First-principles data

## KPbHF$_{6}$ (P1)
r²SCAN results
average K Bader charge: 0.93 e
average Pb Bader charge: 2.48 e
average H Bader charge: 0.75 e
average F Bader charge: -0.69 e